[DFT (PBEsol)] yttrium monoantimonide (YSb) (space group P6_3/mmc): shear modulus (VRH average) = 33.70 GPa, modulus of elasticity (Hill average) = 86.59 GPa, single-crystal elastic constant C11 = 103.4 GPa, single-crystal elastic constant C12 = 54.53 GPa, single-crystal elastic constant C13 = 48.26 GPa, single-crystal elastic constant C33 = 95.74 GPa